When monoclinic FeHf₂P in #11 is calculated with r²SCAN, the Hf 5d orbital occupancy per atom is 3.1, the hafnium 5d band centre (filled states only, Fermi level at zero) is -2.34 eV, the Fe 3d orbital occupancy per atom is 6.8, the iron 3d band centre (filled states only, Fermi level at zero) is -2.25 eV, the P 3p orbital occupancy per atom is 3.8 and the phosphorus 3p band centre (filled states only, Fermi level at zero) is -4.61 eV. We ran r²SCAN on orthorhombic AlYbB₄ in #65 and found that its Yb 5d orbital occupancy per atom is 2.0, its ytterbium 5d band centre (filled states only, Fermi level at zero) is -5.12 eV, its Yb 4f orbital occupancy per atom is 13.6, its ytterbium 4f band centre (filled states only, Fermi level at zero) is -0.46 eV, its Al 3p orbital occupancy per atom is 1.5 and its aluminum 3p band centre (filled states only, Fermi level at zero) is -6.47 eV. We ran r²SCAN+U on orthorhombic TiBaCsF₆ in #74 and found that its F 2p orbital occupancy per atom is 5.7 and its VBM-referenced center of mass of the occupied F 2p partial DOS is -5.23 eV. When tetragonal Ir₃RuHf₄ in #139 is calculated with r²SCAN, the Hf 5d orbital occupancy per atom is 2.9, the hafnium 5d band centre (filled states only, Fermi level at zero) is -3.59 eV, the Ru 4d orbital occupancy per atom is 7.4, the ruthenium 4d band centre (filled states only, Fermi level at zero) is -2.98 eV, the Ir 5d orbital occupancy per atom is 7.9 and the iridium 5d band centre (filled states only, Fermi level at zero) is -3.68 eV. We ran r²SCAN on monoclinic K₃BiP₂O₈ in #11 and found that its P 3p orbital occupancy per atom is 1.1, its VBM-referenced center of mass of the occupied P 3p partial DOS is -4.64 eV, its O 2p orbital occupancy per atom is 5.1 and its VBM-referenced center of mass of the occupied O 2p partial DOS is -2.39 eV. We ran r²SCAN on monoclinic Al₃La₂Si₂ in #12 and found that its Si 3p orbital occupancy per atom is 2.8 and its silicon 3p band centre (filled states only, Fermi level at zero) is -3.14 eV. When monoclinic Y₂OS₂ in #14 is calculated with r²SCAN, the Y 4d orbital occupancy per atom is 1.5, the VBM-referenced center of mass of the occupied Y 4d partial DOS is -3.12 eV, the O 2p orbital occupancy per atom is 4.9, the VBM-referenced center of mass of the occupied O 2p partial DOS is -3.10 eV, the S 3p orbital occupancy per atom is 4.8 and the VBM-referenced center of mass of the occupied S 3p partial DOS is -1.74 eV. When NaTl2PuCl6 in P21/c is calculated with r²SCAN+U, the Cl 3p orbital occupancy per atom is 5.4 and the VBM-referenced center of mass of the occupied Cl 3p partial DOS is -2.69 eV. When triclinic C₂₄H₄₈N₂O₂ in #2 is calculated with r²SCAN+rVV10, the C 2p orbital occupancy per atom is 3.0, the VBM-referenced center of mass of the occupied C 2p partial DOS is -4.88 eV, the H 1s orbital occupancy per atom is 0.7, the VBM-referenced center of mass of the occupied H 1s partial DOS is -5.21 eV, the O 2p orbital occupancy per atom is 4.5 and the VBM-referenced center of mass of the occupied O 2p partial DOS is -3.89 eV. We ran r²SCAN on Sc3Ni2Ge3 in Cmcm and found that its Ge 4p orbital occupancy per atom is 3.3 and its germanium 4p band centre (filled states only, Fermi level at zero) is -3.25 eV. When K2TiTe2S in C2/c is calculated with r²SCAN+rVV10, the K 3p orbital occupancy per atom is 6.0, the VBM-referenced center of mass of the occupied K 3p partial DOS is -14.06 eV, the Ti 3d orbital occupancy per atom is 2.7, the VBM-referenced center of mass of the occupied Ti 3d partial DOS is -2.35 eV, the Te 5s orbital occupancy per atom is 1.8 and the VBM-referenced center of mass of the occupied Te 5s partial DOS is -10.49 eV. We ran r²SCAN on monoclinic Ga₃CuZr₃ in #12 and found that its Zr 4d orbital occupancy per atom is 3.0, its zirconium 4d band centre (filled states only, Fermi level at zero) is -1.65 eV, its Cu 3d orbital occupancy per atom is 9.6, its copper 3d band centre (filled states only, Fermi level at zero) is -3.47 eV, its Ga 4s orbital occupancy per atom is 1.1 and its gallium 4s band centre (filled states only, Fermi level at zero) is -6.70 eV.